Calculated properties

## hydroxyl-terminated α-Al2O3(0001), 15.3 bridging OH per nm², reaction O-H* + O-Co(C5H5)* → (O)2Co* + CpH (later ligand exchange; following O-H* + CoCp2 → O-Co(C5H5)* + CpH; the grafted Co is bonded to one O and two OH of the surface), 1.37 nm² cell
HSE06-D3(BJ)//r2SCAN+rVV10 results
remark: r2SCAN+rVV10 missed its lab check on barriers; a spin crossing wasn't calculated; the path ends above the lowest product, and the step's own rise may be far lower; the reference surface isn't in its lowest form; the surface rearranged as it relaxed
energetic span δE, max(Ej − Ei) with state j after state i, desorption included: 2.55 eV

## outdiffusion of atomic boron at the silicon/titanium-terminated Ti5Si3(0001) surface, 2.1 B atoms/nm², from its most stable site up to 2.15 Å deep to that on the surface
RPBE on rescaled rev-vdW-DF2 geometries results
remark: not checked against measurements
overall energy barrier without zero-point correction: 2.28 eV

## inward migration of boron at the Al/Ru-terminated (110) surface of RuAl, 1.3 B atoms/nm², from its most stable site on the surface to that up to 2.15 Å deep
r2SCAN+rVV10 on rescaled rev-vdW-DF2 geometries results
remark: not checked against measurements; the slab may have a lower magnetic state
overall energy barrier without zero-point correction: 0.96 eV

## α-cristobalite SiO2(101) with 4.9 single silanols per nm², reaction O-Ru(C5H5)(CO)2* + H2O → O-Ru(OH)(CO)2* + CpH (co-reactant's ligand exchange; following O-H* + RuCpEt(CO)2 → O-Ru(C5H5)(CO)2* + C2H6; the grafted Ru is bonded to one O of the surface), 1.63 nm² cell
HSE06-D3(BJ)//r2SCAN+rVV10 results
remark: r2SCAN+rVV10 missed its lab check on barriers; the path ends above the lowest product, and the step's own rise may be far lower
energetic span δE, max(Ej − Ei) with state j after state i, desorption included: 3.13 eV

## boron outdiffusion at the molybdenum (100) surface, 1.3 B atoms/nm², from its most stable site up to 2.15 Å deep to that on the surface
BEEF-vdW on rescaled rev-vdW-DF2 geometries results
remark: not checked against measurements; a host atom moved far off its site; metastable, as a structure with a displaced host atom lies lower; the saddle leads to a state with a displaced host atom
overall energy barrier without zero-point correction: 0.58 eV

## hydrogen outdiffusion at the tungsten (100) surface, 1.2 H atoms/nm², from its most stable site up to 2.15 Å deep to that on the surface
BEEF-vdW on rescaled rev-vdW-DF2 geometries results
remark: the same calculation in rev-vdW-DF2 missed its lab check
overall energy barrier without zero-point correction: 0.00 eV

## hydroxylated m-HfO2(-111), OH_t = 2.3 nm⁻² and OH_br = 2.3 nm⁻² (t = terminal, br = bridging), reaction O-H* + VO(OiPr)3 → O-VO(OiPr)2* + iPrOH (first ligand exchange), 1.31 nm² cell
r2SCAN+rVV10 results
remark: this method missed its lab check on barriers; includes a rearrangement after desorption
energetic span δE, max(Ej − Ei) with state j after state i, desorption included: 0.46 eV

## MgCl2(10-14) surface, ligand transfer Cl* + Hacnac → acnac* + HCl (acnac = 4-iminopent-2-en-2-olate), which hands acnac to a top Mg atom (originally bonded to 5 Cl), 1.56 nm² cell
HSE06-D3(BJ)//r2SCAN+rVV10 results
remark: r2SCAN+rVV10 missed its lab check on barriers; the product has a lower form
highest overall barrier between any state and a later state, with the desorption step counted: 2.06 eV